First-principles data

| Crystal | Symmetry | Case | Method | Remark | Initial slope dρ_H/dB of the ordinary Hall resistivity for B ∥ a at 295 K (negative if electron-like) [×10⁻¹⁰ m³/C] | R_H (ordinary, B → 0, B ∥ c, T = 295 K, negative if electron-like) [×10⁻¹⁰ m³/C] | Ordinary R_H at 295 K (low-field limit, directional average, negative if electron-like) [×10⁻¹⁰ m³/C] |
|---|---|---|---|---|---|---|---|
| CsAgCl3 | I4/mmm, No. 139 | crystal structure from r2SCAN | r2SCAN with spin–orbit coupling + Boltzmann transport with a constant relaxation time | the same calculation in r2SCAN missed its lab check on Hall coefficients for a constant mean free path; without dispersion, so weakly bound layers or chains may lie too far apart; the mean Hall coefficient's sign depends on the scattering that is assumed; so anisotropic that a polycrystal's value can lie far from the mean | 27.2 | -30.4 | 7.98 |